First-principles data

S on the Cu site at the metastable θ-CuAl₂(001) (Al-terminated)‖WC-type TaN(0001) (Ta-terminated) coincidence interface, one solute atom per 1.08 nm², matched at 3:15 surface cells, rotated by 15°, TaN strained by 0.1% and -3.7% by DFT (r2SCAN) (remark: not checked against measurements; an idealized interface, with no sites tried inside the TaN; the clean interface may be only metastable) → segregation energy from its most stable form, off the lattice sites beside an empty Cu site, in bulk CuAl2 (negative if bound) (most stable site) -1.71 eV
amorphous In-Ga-O with In:Ga = 1:2, O atom (bonded to 3 Ga; 2.36 Å from the defect) at an O vacancy (charge 0; the missing O was bonded to 3 Ga; nearest metals Ga at 1.5 Å, Ga at 1.5 Å, Ga at 2.4 Å, Ga at 3.0 Å and Ga at 3.0 Å) by LAK on r2SCAN geometries (remark: such values missed their lab check; a learned potential made the glass) → quadrupole coupling C_Q of ¹⁷O 6.00 MHz
solution-phase (water) cleavage of Si-H in cluster Si(GeH₃)₃-H representing SiGe, by HF accompanied by H₃O⁺, 3 further explicit waters, etchant at 1 mol/L, its parts already together, direct path with no adduct by ωB97M-V/C-PCM//B3LYP-D4 (remark: this method missed its lab check) → Gibbs energy barrier at 25 °C (largest rise from the reactants or any minimum reached first) 128.2 kJ/mol, log10 of the Eyring rate per bond in s⁻¹ (25 °C, 1 mol/L of preassociated etchant) -9.7
clean Cu(111) surface, O atom (bonded to C and Si; one of 2 alike) of intact adsorbed SiPh(OMe)3, coverage 0.67 per nm² by RPBE ΔSCF on r2SCAN+rVV10 geometries (remark: not checked against measurements; the hole is probably overscreened in this small cell; a charge-transfer final state, so the main line may lie higher) → core-level O 1s binding-energy shift (relative to O bonded to C and Si in gaseous SiPh(OMe)3, after adding the adsorbate-free surface's work function) 0.05 eV
gaseous SnMe2(iPr), name: isopropyldimethyltin by G0W0@ωB97X-D3(BJ)//ωB97X-D3(BJ) (remark: not checked against measurements) → binding energy of occupied level 13 (counted from the highest, with levels of like energy grouped) 15.6 eV, binding energy of occupied level 14 (counted from the highest, with levels of like energy grouped) 19.0 eV, binding energy of occupied level 15 (counted from the highest, with levels of like energy grouped) 21.8 eV, binding energy of occupied level 16 (counted from the highest, with levels of like energy grouped) 22.2 eV, binding energy of occupied level 17 (counted from the highest, with levels of like energy grouped) 24.6 eV
TiSi₂(131) surface step SiCl₃CH₃(ad) → SiCl₂CH₃(ad) + Cl(ad) (Strukturbericht C54, Si/Ti-terminated, cell edges a < b < c) by RPBE//rev-vdW-DF2 → activation barrier from the adsorbed reactant 0.41 eV, energy of the transition state relative to the gas-phase reactant 0.45 eV
amorphous Ga-Zn-O with Ga:Zn = 5:1, O atom (bonded to 3 Ga and 1 Zn at 1.87 to 2.49 Å), defect-free, quenched sample 8 by r2SCAN with semicore states (remark: such values missed their lab check; a learned potential made the glass) → quadrupole coupling C_Q of ¹⁷O 3.97 MHz
acetic acid adsorbed on zinc-blende ZnS(110), with one H2S for each top Zn, a third of them split into SH and H, coverage 0.82 per nm², intact by r2SCAN+rVV10 → deformation energy of the surface 0.14 eV, deformation energy of the adsorbate 0.06 eV, interaction energy of the deformed adsorbate and surface -0.91 eV, nonlocal dispersion term of the adsorption energy -0.20 eV
Mn_4 on single-layer MoSe₂, lowest form found, unreacted with the surface by HSE06+D3(BJ)//r2SCAN+rVV10 (remark: the same calculation in r2SCAN+rVV10 missed its lab check; rests on an intact structure that is metastable against reacting with the surface) → energy to split into adsorbed clusters of 2 and 2 atoms 1.25 eV
wet-etch step in which aqueous NH₂O⁻ breaks the SiHF-Si bond on a Si(100)-like edge of the H-capped Si10 cage, 3 further explicit waters, etchant at 1 mol/L, associative path by LC-ωPBE-D3(BJ)/SMD//B3LYP-D4 (remark: this method missed its lab check) → Gibbs energy of the fourth transition state relative to the separated reactants (H transfer, 25 °C) 7.1 kJ/mol, Gibbs energy of the product complex relative to the separated reactants (25 °C) -102.6 kJ/mol
amorphous In-Zn-O with In:Zn = 1:2, O atom (bonded to 2 In and 2 Zn; 3.95 Å from the defect) at interstitial H (charge -1; as H on metal; nearest metals Zn at 1.8 Å, In at 1.9 Å, In at 2.3 Å, Zn at 2.8 Å and Zn at 3.2 Å) by LAK on r2SCAN geometries (remark: such values missed their lab check; a learned potential made the glass; usually not the lowest form at this charge; includes a lasting rearrangement of the glass; the sign means little, as η is near 1) → quadrupole coupling C_Q of ¹⁷O 1.87 MHz
gas-phase abstraction Ru(PhEt)(chd) + F → Ru(cyclo[CH2CHCHCHCHCH])(PhEt) + HF, PhEt: ethylbenzene, chd: 1,3-cyclohexadiene by ωB97X-D3(BJ) → Hirshfeld charge on the Ru in the first product 0.29 e, F-H distance (new bond in the second product) 0.93 Å, F-H Mayer bond order (new bond in the second product) 0.97, Hirshfeld charge on the F in the second product -0.22 e
gaseous Al(NEtMe2), name: (ethyldimethylamine)aluminium by binary-encounter-Bethe (BEB) theory on G0W0 levels//ωB97X-D3(BJ) (remark: not checked against measurements) → total electron-impact ionization cross section at 8 eV 2.48 Å², total electron-impact ionization cross section at 10 eV 3.98 Å², total electron-impact ionization cross section at 12 eV 5.21 Å², total electron-impact ionization cross section at 15 eV 7.11 Å², total electron-impact ionization cross section at 20 eV 10.8 Å², total electron-impact ionization cross section at 30 eV 15.8 Å²
W at the Ir(111)/N-terminated wurtzite AlN(0001̄) coincidence interface, most stable site, one solute atom per 0.77 nm², matched at 4:3 surface cells, rotated by 30°, AlN strained by 1% and 1% by DFT (r2SCAN) (remark: an idealized interface, with no sites tried inside the AlN) → shortest W-Ir distance from the solute 2.62 Å, Bader charge of the W solute 1.38 e, Hirshfeld magnetic moment of the W solute 0.00 μB, Voronoi volume of the W solute 13.9 Å³
hexagonal GaN (space group #186), primary knock-on gallium atom, wurtzite structure, bonded to 4 N, 192-atom cell at 0 K, kicked about 3° off [000-1], 69° from pointing at a bonded neighbour, on a line that passes 0.2 Å from the N atom 3.2 Å ahead by r2SCAN molecular dynamics (remark: not checked against measurements; from the kinematics of one head-on collision with a free atom) → minimum H ion energy to give the threshold recoil (for any lasting damage) 874 eV, minimum He ion energy to give the threshold recoil (for any lasting damage) 239 eV, minimum B ion energy to give the threshold recoil (for any lasting damage) 106 eV, minimum F ion energy to give the threshold recoil (for any lasting damage) 72.9 eV, minimum Ar ion energy to give the threshold recoil (for any lasting damage) 53.0 eV, minimum As ion energy to give the threshold recoil (for any lasting damage) 49.2 eV
gaseous Zn(OSiMe3), name: (trimethylsiloxo)zinc by binary-encounter-Bethe (BEB) theory on G0W0 levels//ωB97X-D3(BJ) (remark: not checked against measurements) → electron energy at the peak of the ionization cross section 75 eV